DFT results

At the rev-vdW-DF2 with HSE06 band edges level, Mo at an interstitial site in wurtzite gallium(III) nitride (P63mc, No. 186) (using elemental reference phases for the atomic chemical potentials) (remark: a lower state may be missing; not checked against measurements) shows a formation energy with Fermi level in mid gap of 7.50 eV and a most stable charge with Fermi level in mid gap of 2 e.
According to HSE06, Ge on In's site in zinc-blende InAs (F-43m) (with the pure elements as reservoirs) (remark: not checked against measurements) has a formation energy with Fermi level in mid gap of 0.53 eV, a most stable charge with Fermi level in mid gap of 1 e and a formation energy with Fermi level at valence band top (charge +1) of 0.32 eV.
According to r²SCAN with HSE06 band edges, substitutional Si on the Nb site in B-niobia (C2/c, No. 15) (using elemental reference phases for the atomic chemical potentials) (remark: not checked against measurements) has a formation energy with Fermi level in mid gap of 3.01 eV and a most stable charge with Fermi level in mid gap of -1 e.
At the rev-vdW-DF2 with HSE06 band edges level, Si at an interstitial site in monoclinic gallia (using elemental reference phases for the atomic chemical potentials) (remark: a lower state may be missing; an unsure finite-size correction; not checked against measurements) shows a formation energy with Fermi level in mid gap of -2.15 eV and a most stable charge with Fermi level in mid gap of 4 e.
According to r²SCAN with HSE06 band edges, substitutional Zn on the Ti site in tetragonal perovskite barium titanium oxide (using elemental reference phases for the atomic chemical potentials) (remark: the perfect host is probably unstable at 0 K; not checked against measurements) has a formation energy with Fermi level in mid gap of 6.67 eV and a most stable charge with Fermi level in mid gap of -2 e.
According to HSE06, substitutional Sb on the Zr site in HfZrO4 (HZO) (P-1, No. 2) (ordered alloy, elemental reference states for all atomic chemical potentials) (remark: a hybrid suits this metal reservoir poorly; not checked against measurements) has a formation energy with Fermi level in mid gap of 7.40 eV, a most stable charge with Fermi level in mid gap of 1 e, a formation energy with Fermi level at valence band top (charge +1) of 4.68 eV and a formation energy with Fermi level at valence band top (charge -1) of 11.07 eV.
At the HSE06 level, substitutional Y on the Mo site in rhombohedral molybdenum(IV) sulfide (using elemental reference phases for the atomic chemical potentials) (remark: a hybrid suits this metal reservoir poorly; not checked against measurements) shows a formation energy with Fermi level in mid gap of 0.48 eV, a most stable charge with Fermi level in mid gap of -2 e, a formation energy with Fermi level at valence band top (charge -1) of 1.16 eV, a formation energy with Fermi level at valence band top (charge -2) of 1.81 eV and a formation energy with Fermi level at valence band top (charge -3) of 2.97 eV.
At the rev-vdW-DF2 with HSE06 band edges level, substitutional As on the Ti site in Pb2ZrTiO6 (PZT 50/50) (R3m, No. 160) (using elemental reference phases for the atomic chemical potentials) (remark: not checked against measurements) shows a formation energy with Fermi level in mid gap of 6.26 eV and a most stable charge with Fermi level in mid gap of 1 e.
At the rev-vdW-DF2 with HSE06 band edges level, substitutional Bi on the Ge site in GeSi3 (P-4m2, No. 115) (ordered alloy, elemental reference states for all atomic chemical potentials) (remark: not checked against measurements) shows a formation energy with Fermi level in mid gap of 1.47 eV and a most stable charge with Fermi level in mid gap of 1 e.
According to r²SCAN with HSE06 band edges, substitutional B on the O site in rutile stannic oxide (using elemental reference phases for the atomic chemical potentials) (remark: an unsure finite-size correction; not checked against measurements) has a formation energy with Fermi level in mid gap of 0.27 eV and a most stable charge with Fermi level in mid gap of 5 e.
At the rev-vdW-DF2 with HSE06 band edges level, As on Al's site in MgAl2O4 spinel (Fd-3m) (with the pure elements as reservoirs) (remark: not checked against measurements) shows a formation energy with Fermi level in mid gap of 6.79 eV and a most stable charge with Fermi level in mid gap of 0.00 e.
At the r²SCAN with HSE06 band edges level, substitutional O on the N site in c-boron nitride (using elemental reference phases for the atomic chemical potentials) (remark: not checked against measurements) shows a formation energy with Fermi level in mid gap of -0.25 eV and a most stable charge with Fermi level in mid gap of 1 e.
At the HSE06 level, B at an interstitial site in bixbyite indium sesquioxide (using elemental reference phases for the atomic chemical potentials) (remark: a lower state may be missing; not checked against measurements) shows a formation energy with Fermi level in mid gap of -4.62 eV, a most stable charge with Fermi level in mid gap of 3 e and a formation energy with Fermi level at valence band top (charge +3) of -8.53 eV.
According to HSE06, interstitial Zn in rutile TiO2 (P42/mnm) (with the pure elements as reservoirs) (remark: a lower state may be missing; not checked against measurements) has a formation energy with Fermi level in mid gap of -1.09 eV, a most stable charge with Fermi level in mid gap of 2 e, a formation energy with Fermi level at valence band top (charge +2) of -4.50 eV and a formation energy with Fermi level at valence band top (charge +1) of -1.25 eV.
At the r²SCAN with HSE06 band edges level, Si on N's site in ScAl7N8 (Cm) (an ordered alloy, on the 2a site with 4 Al neighbours at a mean 1.94 Å, with the pure elements as reservoirs) (remark: not checked against measurements) shows a formation energy with Fermi level in mid gap of 7.45 eV and a most stable charge with Fermi level in mid gap of 0.00 e.
At the HSE06 level, substitutional C on the O site in rhombohedral yttrium oxyfluoride (R-3m, No. 166) (using elemental reference phases for the atomic chemical potentials) (remark: not checked against measurements) shows a formation energy with Fermi level in mid gap of 9.25 eV, a most stable charge with Fermi level in mid gap of 2 e, a formation energy with Fermi level at valence band top (charge +4) of -3.20 eV, a formation energy with Fermi level at valence band top (charge +2) of 2.62 eV, a formation energy with Fermi level at valence band top (charge +1) of 5.95 eV and a formation energy with Fermi level at valence band top (charge -1) of 13.32 eV.
According to r²SCAN with HSE06 band edges, substitutional Mo on the Ti site in tausonite (strontium titanium oxide) (using elemental reference phases for the atomic chemical potentials) (remark: not checked against measurements) has a formation energy with Fermi level in mid gap of 2.06 eV and a most stable charge with Fermi level in mid gap of 2 e.
According to r²SCAN+rVV10 with HSE06 band edges, substitutional B on the Zn site in zinc-blende ZnTe (using elemental reference phases for the atomic chemical potentials) (remark: not checked against measurements) has a formation energy with Fermi level in mid gap of 3.13 eV and a most stable charge with Fermi level in mid gap of 1 e.
At the HSE06 level, H at an interstitial site in alpha-arsenic(III) telluride (C2/m, No. 12) (using elemental reference phases for the atomic chemical potentials) (remark: a lower state may be missing; not checked against measurements) shows a formation energy with Fermi level in mid gap of 0.68 eV, a most stable charge with Fermi level in mid gap of 1 e, a formation energy with Fermi level at valence band top (charge +1) of 0.30 eV and a formation energy with Fermi level at valence band top (charge -1) of 1.29 eV.
According to rev-vdW-DF2 with HSE06 band edges, substitutional Pb on the Ga site in CuAu-ordered GaAlAs2 (P-4m2, No. 115) (ordered alloy, elemental reference states for all atomic chemical potentials) (remark: not checked against measurements) has a formation energy with Fermi level in mid gap of 1.75 eV and a most stable charge with Fermi level in mid gap of 1 e.
At the r²SCAN+rVV10 with HSE06 band edges level, N on P's site in In4AsP3 (P-43m) (an ordered alloy, with the pure elements as reservoirs) (remark: not checked against measurements) shows a formation energy with Fermi level in mid gap of 1.34 eV and a most stable charge with Fermi level in mid gap of 0.00 e.
At the r²SCAN+rVV10 with HSE06 band edges level, Cu at an interstitial site in trigonal tellurium (P3121, No. 152) (using elemental reference phases for the atomic chemical potentials) (remark: an unsure finite-size correction; a lower state may be missing; not checked against measurements) shows a formation energy with Fermi level in mid gap of 0.66 eV and a most stable charge with Fermi level in mid gap of 1 e.
At the r²SCAN with HSE06 band edges level, Li at an interstitial site in sphalerite zinc(II) selenide (using elemental reference phases for the atomic chemical potentials) (remark: a lower state may be missing; not checked against measurements) shows a formation energy with Fermi level in mid gap of -0.96 eV and a most stable charge with Fermi level in mid gap of 1 e.
According to r²SCAN+rVV10 with HSE06 band edges, substitutional Zr on the Al site in In3AlAs4 (P-43m, No. 215) (ordered alloy, elemental reference states for all atomic chemical potentials) (remark: not checked against measurements) has a formation energy with Fermi level in mid gap of -0.02 eV and a most stable charge with Fermi level in mid gap of 1 e.
At the rev-vdW-DF2 with HSE06 band edges level, P on O's site in ceria (CeO2) (Fm-3m) (with the pure elements as reservoirs) (remark: an unsure finite-size correction; not checked against measurements) shows a formation energy with Fermi level in mid gap of 2.06 eV and a most stable charge with Fermi level in mid gap of 7 e.
At the HSE06 level, Zn on Si's site in β-Si3N4 (P63/m) (with the pure elements as reservoirs) (remark: not checked against measurements) shows a formation energy with Fermi level in mid gap of 3.21 eV, a most stable charge with Fermi level in mid gap of -2 e, a formation energy with Fermi level at valence band top (charge 0) of 6.78 eV, a formation energy with Fermi level at valence band top (charge -1) of 7.48 eV and a formation energy with Fermi level at valence band top (charge -2) of 8.97 eV.
At the HSE06 level, Sb on Zn's site in ZnInGaO4 (R3m) (with the pure elements as reservoirs) (remark: not checked against measurements) shows a formation energy with Fermi level in mid gap of -0.11 eV, a most stable charge with Fermi level in mid gap of 3 e, a formation energy with Fermi level at valence band top (charge +3) of -4.66 eV and a formation energy with Fermi level at valence band top (charge +1) of 0.02 eV.
At the rev-vdW-DF2 with HSE06 band edges level, substitutional In on the As site in As2Se3 (arsenic(III) selenide) (C2/m, No. 12) (4i Wyckoff site, 6 Se neighbours, mean distance 2.68 Å, chemical potentials set to the elemental phases) (remark: not checked against measurements) shows a formation energy with Fermi level in mid gap of -0.79 eV and a most stable charge with Fermi level in mid gap of 0.00 e.
At the rev-vdW-DF2 with HSE06 band edges level, Ru at an interstitial site in sinoite (disilicon dinitride oxide) (using elemental reference phases for the atomic chemical potentials) (remark: a lower state may be missing; not checked against measurements) shows a formation energy with Fermi level in mid gap of 5.29 eV and a most stable charge with Fermi level in mid gap of 0.00 e.
According to HSE06, interstitial Co in wurtzite ZnO (P63mc) (with the pure elements as reservoirs) (remark: a lower state may be missing; a hybrid suits this metal reservoir poorly; not checked against measurements) has a formation energy with Fermi level in mid gap of 0.73 eV, a most stable charge with Fermi level in mid gap of 2 e, a formation energy with Fermi level at valence band top (charge +2) of -1.82 eV and a formation energy with Fermi level at valence band top (charge +1) of 0.54 eV.
At the r²SCAN+rVV10 with HSE06 band edges level, interstitial Cu in rhombohedral Sb2Te3 (R-3m) (with the pure elements as reservoirs) (remark: an unsure finite-size correction; a lower state may be missing; not checked against measurements) shows a formation energy with Fermi level in mid gap of 0.71 eV and a most stable charge with Fermi level in mid gap of 1 e.
According to r²SCAN with HSE06 band edges, Zn at an interstitial site in monoclinic zirconium oxide (P21/c, No. 14) (using elemental reference phases for the atomic chemical potentials) (remark: a lower state may be missing; not checked against measurements) has a formation energy with Fermi level in mid gap of 1.37 eV and a most stable charge with Fermi level in mid gap of 2 e.